When ZnSiS3 [Cc] (-1.5% uniaxial strain along [001]) is calculated with SevenNet-l3i5 (machine-learned potential), the volume is 21.7 Å3/atom. When SiO2 [P6222] (+1% uniaxial strain along [0001], other dimensions held) is calculated with GGA-PBE (remark: doubtful), the lowest optical phonon frequency at Γ (imaginary shown as negative) is -25.77 cm^-1. When a 2D sheet of InS is calculated with HSE06+D3(BJ)-ATM, the VBM depth below vacuum is 6.99 eV. When NiCoGe4 [#166] is calculated with DFT-LDA, the lowest optical phonon frequency at Γ (imaginary shown as negative) is 75.19 cm^-1. We ran DFT-LDA on a 2D sheet of VOCl and found that its E_vac − EF is 5.35 eV. We ran MACE-MPA-0 (machine-learned potential) on Cr2Fe2C [P4/mmm] and found that its c44 is 94.88 GPa, its Poisson's ratio (Voigt–Reuss–Hill average) is 0.261, its speed of sound (longitudinal, polycrystalline) is 6.821 km/s, its polycrystalline transverse sound velocity is 3.880 km/s and its elastic-constant Debye temperature TD is 583.8 K. We ran GGA-PBE on a 2D sheet of ordered SiAs0.5P0.5 (remark: doubtful) and found that its E_vac − E_CBM is 3.95 eV. When LiMg2Hg [Fm-3m] is calculated with PBE+D3(BJ), the E_form is -0.31 eV per atom. We ran GGA-PBEsol on NbTaC [#156] (-1.5% (11-20) biaxial strain) and found that its out-of-plane strain ε⊥ for the (11-20) orientation is 1.032 %. When MnP-type NiSi [#62] (-1.6% (010) biaxial strain) is calculated with GGA-PBE, the D(E) averaged from about 0.2 eV below to about 0.2 eV above EF is 0.240 states/eV per atom. When CoLi6B4O10 [#2] is calculated with PBE+U, the volume is 9.7 Å3/atom. When ordered Zr0.5Ti0.5N [#123] (-1.5% [001] uniaxial strain) is calculated with GGA-PBE, the lowest optical phonon frequency at Γ (imaginary shown as negative) is 218.3 cm^-1.